Simulation summary

r2SCAN+rVV10//rev-vdW-DF2 predicts that the reaction Al(CH3CH(CH2)CH3)Cl2* → AlCl2* + CH3CH(CH2)CH3* on Al/Rh-terminated RhAl(110) (remark: the same calculation in rev-vdW-DF2 missed its lab check; an earlier saddle may be higher) has a forward activation barrier from the adsorbed reactant of 0.33 eV and an ETS relative to the gas-phase reactant of -1.94 eV. r2SCAN predicts that a Zn atom (bonded to 4 O at 1.89 to 2.05 Å) in amorphous In-Ga-Zn oxide (In:Ga:Zn = 2:1:1) (defect-free, quenched sample 3) (remark: such values missed their lab check; a learned potential made the glass) has a ⁶⁷Zn quadrupolar coupling constant C_Q of -11.4 MHz and an asymmetry parameter of the nuclear quadrupole interaction of 0.25.